DFT results

YBiHf2O8 in P2 (partner: Ag(001), face: (1 1 0)) was studied in r²SCAN, where its work of adhesion at the interface with Ag(001) calculated with the r2SCAN functional equals 1.41 J/m².
sphalerite (zinc sulfide) (partner: Ag(001)) was studied in r²SCAN, where its work of adhesion at the interface with Ag(001) calculated with the r2SCAN functional equals 0.40 J/m², its adhesion-to-cohesion ratio for contact with silver (001) at the r²SCAN level equals 0.20 and its r2SCAN interface energy with Ag(001) equals 1.15 J/m².